First-principles data

TiCrIr6 (space group P-6m2), neutral chromium antisite on the iridium site (site 1 of 2), supercell size: 24 atoms / optPBE-vdW / electronic density of states near the Fermi level (within about 0.4 eV): 0.719 states/eV per atom / spin polarization near E_F: -4.96 % / net magnetic moment of the simulation cell (spin only): 1.538 μ_B / largest atomic spin magnetic moment: 1.900 μ_B
VPd5Au2 (space group I4/mmm), neutral V vacancy, 32-atom cell / r²SCAN+D3(BJ) (remark: doubtful: a missing or small moment may come from starting with too little spin, or none) / electronic density of states near the Fermi level (within about 0.4 eV): 0.807 states/eV per atom
Nb2Mn3Pt (space group R-3m), palladium on the platinum site, on 1 of 4 sublattice sites / r2SCAN / electronic density of states near the Fermi level (within about 0.4 eV): 0.934 states/eV per atom
YPt6B2 (space group P-31m), carbon on the boron site, on 1 of 6 sublattice sites / r2SCAN / electronic density of states near the Fermi level (within about 0.4 eV): 0.290 states/eV per atom
Ba2YAg3Bi4 (space group P-4m2), neutral yttrium antisite on the barium site, supercell size: 30 atoms / PBEsol / electronic density of states near the Fermi level (within about 0.4 eV): 0.453 states/eV per atom
Ta6WMo5 (space group C2/m), vanadium on the molybdenum site (site 3 of 3), on 1 of 10 sublattice sites / HSE06 / electronic density of states near the Fermi level (within about 0.4 eV): 0.696 states/eV per atom
BaIrRhSi2 (space group I-4m2), neutral rhodium vacancy, supercell size: 25 atoms / r2SCAN / electronic density of states near the Fermi level (within about 0.4 eV): 0.287 states/eV per atom
Pd2NiTe6 (space group P-31m), neutral tellurium vacancy, supercell size: 27 atoms / HSE06 / electronic density of states near the Fermi level (within about 0.4 eV): 0.400 states/eV per atom
V2CuNi5 (space group Cmmm) / LDA / electronic density of states near the Fermi level (within about 0.4 eV): 0.805 states/eV per atom
Pd3S (space group Cmcm) / PBEsol / electronic density of states near the Fermi level (within about 0.4 eV): 0.544 states/eV per atom
Mg3WRh4 (space group I4/mmm), neutral rhodium vacancy, supercell size: 32 atoms / r²SCAN+SOC / electronic density of states near the Fermi level (within about 0.4 eV): 0.409 states/eV per atom
BaSrPdAg3Ga4 (space group I2_12_12_1) / MS0 / electronic density of states near the Fermi level (within about 0.4 eV): 0.509 states/eV per atom
Mg6CuGa2 (space group P-62m), neutral Ga-on-Mg antisite (12-fold site), 27-atom cell / LDA / electronic density of states near the Fermi level (within about 0.4 eV): 0.378 states/eV per atom
Co3Ni (space group P6_3/mmc) / PBEsol / electronic density of states near the Fermi level (within about 0.4 eV): 0.830 states/eV per atom / spin polarization near E_F: -53.46 % / largest atomic spin magnetic moment: 1.693 μ_B
BaAuP (space group P6_3/mmc) / LDA / electronic density of states near the Fermi level (within about 0.4 eV): 0.197 states/eV per atom
Pd3AuBi6Sb2 (space group R-3), zinc on the gold site, on 1 of 4 sublattice sites / HSE03 / electronic density of states near the Fermi level (within about 0.4 eV): 0.403 states/eV per atom
Sr2MnRh4Sb3 (space group P-4m2), Bi substituting for Sb (4-fold site), 16.7% Bi / mBEEF (remark: not the ground state) / electronic density of states near the Fermi level (within about 0.4 eV): 0.615 states/eV per atom / spin polarization near E_F: -3.49 % / net magnetic moment of the simulation cell (spin only): 8.718 μ_B / largest atomic spin magnetic moment: 4.194 μ_B
Hf3Ni2Si4 (space group C2/m), arsenic on the silicon site (3-fold site), on 1 of 12 sublattice sites / optB88-vdW / electronic density of states near the Fermi level (within about 0.4 eV): 0.390 states/eV per atom
Yb3Pd4 (space group R-3) / r2SCAN (remark: doubtful) / electronic density of states near the Fermi level (within about 0.4 eV): 6.907 states/eV per atom
Hf3ZrV4C6N2 (space group Pm) / PBEsol (remark: doubtful: the cells may differ in a second way, such as a distortion that only some of them made, so their differences needn't come from the stated change) / electronic density of states near the Fermi level (within about 0.4 eV): 0.398 states/eV per atom / mixing energy relative to Hf2V2C3N and Zr2V2C3N in the R-3m structure: -0.438 meV atom⁻¹
ScFeCo2C (space group P4/mmm), neutral cobalt vacancy, supercell size: 30 atoms / LDA / electronic density of states near the Fermi level (within about 0.4 eV): 0.865 states/eV per atom / spin polarization near E_F: -21.77 % / net magnetic moment of the simulation cell (spin only): 4.969 μ_B / largest atomic spin magnetic moment: 0.646 μ_B
Zr2CuP (space group Amm2) / SCAN+rVV10 / electronic density of states near the Fermi level (within about 0.4 eV): 0.585 states/eV per atom
CaY2AlO (space group P4/mmm), neutral Y-on-Al antisite, 30-atom cell / optPBE-vdW / electronic density of states near the Fermi level (within about 0.4 eV): 0.675 states/eV per atom
AuCu6Sn5 (space group P-6m2), platinum on the copper site (site 1 of 3), on 1 of 18 sublattice sites / optB88-vdW / electronic density of states near the Fermi level (within about 0.4 eV): 0.354 states/eV per atom
TaSn3S8 (space group P2/m), selenium on the sulfur site (site 1 of 4), on 1 of 16 sublattice sites / HSE06+D3(BJ) / electronic density of states near the Fermi level (within about 0.4 eV): 0.144 states/eV per atom
LaPd8In2 (space group P-1), gold on the palladium site (site 4 of 4), on 1 of 24 sublattice sites / r2SCAN / electronic density of states near the Fermi level (within about 0.4 eV): 0.394 states/eV per atom
UWB4 (space group Cmmm) / PBEsol / electronic density of states near the Fermi level (within about 0.4 eV): 0.806 states/eV per atom / spin polarization near E_F: 12.68 %
Ta3Sn (space group Pm-3n), antimony on the tin site, on 1 of 16 sublattice sites / HISS / electronic density of states near the Fermi level (within about 0.4 eV): 0.684 states/eV per atom
Ta5B2P (space group Fmmm), Sn substituting for Ta (4-fold site), 1 in 20 / LDA / electronic density of states near the Fermi level (within about 0.4 eV): 0.333 states/eV per atom
MnSnIn4S8 (space group R3m), neutral native sulfur interstitial, supercell size: 28 atoms / TM (remark: not the ground state) / electronic density of states near the Fermi level (within about 0.4 eV): 0.212 states/eV per atom / spin polarization near E_F: -68.37 % / net magnetic moment of the simulation cell (spin only): 4.085 μ_B / largest atomic spin magnetic moment: 2.468 μ_B
Pd4Au (space group Immm), neutral palladium antisite on the gold site, supercell size: 35 atoms / HSE06 / electronic density of states near the Fermi level (within about 0.4 eV): 1.142 states/eV per atom
ScAuIn5 (space group P4/mmm), neutral scandium antisite on the indium site (12-fold site), supercell size: 28 atoms / HSE06 / electronic density of states near the Fermi level (within about 0.4 eV): 0.385 states/eV per atom